Formula & Space group & System & Functional & Remark & Result \\
\hline
SnCSi & Imm2, no. 44 & +1.2% equibiaxial strain in (001) & PBEsol & - & D(E) averaged from about 0.2 eV below to about 0.2 eV above E_F 0.205 states/eV per atom; strain energy 2.603 meV atom⁻¹; mean in-plane normal stress in the tension-positive convention 2.045 GPa \\
Li2LaBiTe4 & P2/m, no. 10 & - & r2SCAN & - & heat of formation -1.09 eV/atom \\
Fe4Al3Si & P4/mmm, no. 123 & - & PBEsol & - & total magnetic moment per atom 0.20 μ_B/atom \\
Hf3NbCN3 & Pm-3m & - & PBEsol & - & mean atomic volume 11.3 A^3/atom \\
Au3Cu5 & Cmmm, no. 65 & external pressure of 6 GPa & rev-vdW-DF2 & - & calculated VBM–CBM gap 0.00 eV \\
CuNCO & Cmcm, no. 63 & - & HSE06+D3(BJ) & - & lowest zone-center optical phonon frequency (negative if imaginary) -69.00 cm⁻¹ \\
CoAg2Cu & P4/mmm, no. 123 & - & optPBE-vdW & - & total magnetic moment per atom 0.43 μ_B/atom \\
Rh2AuZn3 & Cmmm, no. 65 & - & SevenNet-l3i5 (machine-learned potential) & - & mean atomic volume 14.6 A^3/atom \\
Ga4N3As & P3m1, no. 156 & - & LDA & - & calculated VBM–CBM gap 0.00 eV \\
Pt3ZnGa2 & P4/mmm & - & HSE06 & - & D(E) averaged from about 0.2 eV below to about 0.2 eV above E_F 0.232 states/eV per atom \\
In2Ga2AsBi3 & Pmm2, no. 25 & - & PBEsol & without LO-TO splitting & maximum zone-center phonon frequency (no LO-TO splitting) 200 cm⁻¹ \\
Rb2VF4 & I4/mmm & +1% biaxial strain in the (001) plane & HSE06 & - & highest zone-center phonon frequency of the computed cell 470.2 cm⁻¹; highest spin moment of any atom 2.440 μB; strain energy 1.140 meV atom⁻¹; mean in-plane normal stress in the tension-positive convention 1.024 GPa \\
Ta3Ti2N5 & P-6m2, no. 187 & - & OFR2 & doubtful: it includes the strain energy of another functional's geometry & heat of formation -1.50 eV/atom \\
Cs4K2Rb2Se3S & Fmm2, no. 42 & - & AM05 & doubtful: it includes the strain energy of another functional's geometry & heat of formation -1.01 eV/atom \\
Mg3Pd3In & R-3m, no. 166 & - & PBEsol & - & lowest zone-center optical phonon frequency (negative if imaginary) 56.79 cm⁻¹; phonon-limited in-plane resistivity ρ_ab at room temperature 13.39 μΩ cm; c-axis ρ_e-ph at room temperature 11.08 μΩ cm; λ_ep 0.344; 300 K electron mean free path 12.25 nm \\
B2PAs & I-42d, no. 122 & +1.6% (100) biaxial strain, out-of-plane dimension fixed & HSE06 & - & calculated VBM–CBM gap 1.74 eV \\
NbGeSe & P4/nmm, no. 129 & - & HSE06+D3(BJ) & - & calculated VBM–CBM gap 0.00 eV \\
ordered Sc0.5Al0.5N & P3m1, no. 156 & external pressure of 5 GPa & r2SCAN & - & mean atomic volume 12.1 A^3/atom \\
TaCuGeSi & P4/nmm, no. 129 & - & PBEsol & - & C33 261.1 GPa; C44 97.46 GPa; Poisson's ratio from the Hill-averaged bulk and shear moduli 0.270; longitudinal wave velocity of the polycrystalline aggregate 5.448 km/s; speed of sound (shear waves, polycrystal) 3.061 km/s; Θ_D (elastic) 417.8 K \\
ordered Mg0.8Zn0.2O & R-3m, no. 166 & - & PBEsol & - & heat of formation -2.54 eV/atom \\
Mo3Ir2Cu3 & Amm2, no. 38 & - & PET-MAD-S 1.6 (machine-learned potential) & without LO-TO splitting & maximum zone-center phonon frequency (no LO-TO splitting) 228 cm⁻¹ \\
Ti6PdAu & Pm-3 & - & HSE06 & - & D(E) averaged from about 0.2 eV below to about 0.2 eV above E_F 0.624 states/eV per atom \\
Fe5Ni & P4/mmm & -1.5% uniaxial strain along [001] & r2SCAN & not the ground state & a-axis lattice constant 2.487 Å; c-axis lattice parameter 11.35 Å; volumetric mass density 7.994 g/cm³; average nearest-neighbor distance 2.487 Å; shortest Ni–neighbor distance in the first coordination shell 2.487 Å; longest Ni bond length in the first coordination shell 2.489 Å \\
Zr2InC & R-3m, no. 166 & - & MACE-MPA-0 (machine-learned potential) & without LO-TO splitting & maximum zone-center phonon frequency (no LO-TO splitting) 479 cm⁻¹ \\
TiMo2 & Cmmm & - & PBEsol & - & bulk elastic modulus 214 GPa \\
Y2HfTiN2O4 & C2 & - & PBEsol & doubtful: the cell and its end members may not have kept one structure & mixing enthalpy with respect to I212121 YTiNO2 and I212121 YHfNO2 8.321 meV atom⁻¹ \\
KNaTiF6 & P312, no. 149 & - & MS1 & - & heat of formation -3.26 eV/atom \\
TaVB4 & P6/mmm, no. 191 & - & r2SCAN & - & heat of formation -0.71 eV/atom \\
TiMoReS6 & Cm, no. 8 & - & HISS & - & calculated VBM–CBM gap 0.00 eV \\
MgZnSSe & P63mc & - & PET-OMat-S (machine-learned potential) & - & average lattice thermal conductivity at room temperature 11.62 W/m·K; in-plane (⊥ c) lattice thermal conductivity at room temperature 13.45 W/m·K; lattice thermal conductivity κ_L along c at room temperature 7.959 W/m·K; average κ_L at room temperature (isotopically pure) 12.12 W/m·K \\
Ga3Al3B2Sb8 & R3m & - & PET-MAD-S 1.6 (machine-learned potential) & - & bulk elastic modulus 57 GPa \\
MgLaCd2 & R-3m & on the lattice of MgLaAg2 & HSE06 & - & D(E) averaged from about 0.2 eV below to about 0.2 eV above E_F 0.463 states/eV per atom; mean magnitude of the group velocity on the Fermi surface 6.692 10⁵ m/s \\